Simulation summary

Compound & Symmetry & Theory & Result \\
\hline
Ga$_2$AuSr$_2$ & #12 & r²SCAN & 46 component of the elastic stiffness tensor in Voigt notation -1.5 GPa \\
Li2Ca2P6O18·8H2O & P-1 & r²SCAN & 44 component of the elastic stiffness tensor in Voigt notation 21.3 GPa; 55 component of the elastic stiffness tensor in Voigt notation 19.9 GPa; 66 component of the elastic stiffness tensor in Voigt notation 17.8 GPa; 14 component of the elastic stiffness tensor in Voigt notation 5.0 GPa; 15 component of the elastic stiffness tensor in Voigt notation -1.6 GPa; 16 component of the elastic stiffness tensor in Voigt notation -0.8 GPa \\